DFT results

BaCdI4 (space group I4_1/a) by r²SCAN+rVV10 -> calculated band gap 2.95 eV
Na2RuTaO6 (space group P2_1/c) by r2SCAN meta-GGA -> calculated band gap 0.41 eV